Co4Fe8V3O18(PO4)3 in C2
functional: r2SCAN+U
largest altermagnetic band splitting: 0.35 eV
average altermagnetic spin splitting: 0.132 eV
energy gain of the most stable altermagnetic configuration over the lowest non-altermagnetic one: 8.9 meV per magnetic atom

Sc2Te2S in C2/m
functional: r2SCAN+rVV10
density: 4.74 g/cm^3
formation energy ΔEcp relative to the most competing phases: 26 meV atom⁻¹
cohesive energy Ec: 4.98 eV/atom